{"compound": "amorphous Si3N4 with 4.3 NH2 and 4.3 NH per nm²", "system": "reaction phenol → OPh* + H* (by O-H scission, opening one of the surface's Si-N bonds), 1.16 nm² cell", "method": "r²SCAN+rVV10", "remark": "not checked against measurements; its edge-sharing tetrahedra may be unusually reactive; one patch of a glass that a learned potential made; the slab has a lower form", "reaction energy from the separated reactants to the adsorbed products [eV]": -1.45}
{"compound": "Σ77 (8-23)[11-2] symmetric tilt grain boundary in fcc Al", "method": "PBEsol + Landauer transport", "remark": "the same calculation in r2SCAN missed its lab check", "area-normalized resistance [fΩ m²]": 0.261, "⟨R⟩, average electron reflection probability [%]": 28.3, "Landauer conductance divided by cross-sectional area [×10¹⁵ S/m²]": 1.084}